Calculated properties

Formula & Symmetry & Theory & Result \\
\hline
Zr$_{2}$Ti & No. 63 & DFT-r2SCAN & zirconium 4d occupation number per atom 3.2; occupied Zr 4d band center relative to the Fermi level -1.59 eV; titanium 3d occupation number per atom 2.8; occupied Ti 3d band center relative to the Fermi level -1.26 eV \\
Mg$_{2}$AlCr$_{3}$S$_{8}$ & No. 166 & DFT-r2SCAN & bulk elastic modulus 88 GPa \\
GdCrOS$_{2}$ & No. 12 & DFT-r2SCAN & energy separation to the next valence band of the same spin 0.69 eV \\
YHf$_{2}$P$_{3}$ & No. 71 & DFT-r2SCAN & absorption cross section per unit volume of a small sphere in water from 400 to 700 nm 16 μm²/μm³; absorption cross section per unit volume of a small sphere in water from 700 to 1350 nm 13 μm²/μm³ \\
CdZnO$_{2}$ & No. 4 & DFT-r2SCAN & average Bader volume of Cd 14.4 Å^3; average Bader volume of Zn 10.5 Å^3; average Bader volume of O 12.6 Å^3 \\
Cs$_{2}$B$_{12}$Br$_{12}$ & No. 148 & r2SCAN+rVV10 & m$_{n}$* parallel to the (001) plane 0.67 m0; electron effective mass along c 0.53 m0 \\
Y2Ru2Sn2C & C2/m & DFT-r2SCAN & calculated E$_{g}$ (with SOC) 0.00 eV \\
V$_{4}$Cr$_{3}$Ru$_{2}$ & No. 164 & DFT-r2SCAN & partial DOS of V 3d states at E$_{F}$ per eV and V atom 0.36; partial DOS of Cr 3d states at E$_{F}$ per eV and Cr atom 0.20; partial DOS of Ru 4d states at E$_{F}$ per eV and Ru atom 0.18 \\